Simulation summary

monoclinic RbKCuP (P21/m) by hybrid DFT (HSE06) (remark: doubtful) => hole eff. mass (directional harmonic avg.) 2.502 m0
Mg2AgAlS4 (Ama2) by PET-MAD-S 1.6 (machine-learned potential) => transverse sound velocity v_t of the polycrystalline aggregate 2.630 km s⁻¹, Debye temperature from elastic constants 314.2 K
Ce2NOCl (P3m1), P3m1 order with 100% unlike pairs by PET-OMat-S (machine-learned potential) => volume 19.7 Å³/atom
trigonal Sc2HfN3 (P-3m1) by hybrid DFT (HSE06) => electronic density of states near the Fermi level (within about 0.2 eV) 0.144 states/eV per atom
tetragonal CoPt2Pd2 (I4/mmm), at 15 GPa by LAK => volume 14.3 Å³/atom
monoclinic Mg2MnCl6 (C2/m), spins alternating (110) planes by B3PW91 => magnetic moment per atom 0.00 μB/atom
tetragonal ZrVCu2Pb4 (P4mm) by DFT (PBEsol) => density ρ 11.08 g/cc, avg. NN distance r_NN 2.846 Å, lattice parameter a 4.328 Å, length of lattice vector c 8.787 Å, mean radius of the first coordination shell around the lead site 3.065 Å
trigonal In5Ga2ScN8 (P3m1) by MACE-MPA-0 (machine-learned potential) => modulus of rigidity (Hill average) 54.53 GPa, Hill Young's modulus E_H 142.1 GPa, C11 196.1 GPa, C12 86.83 GPa, C13 74.13 GPa, C33 221.9 GPa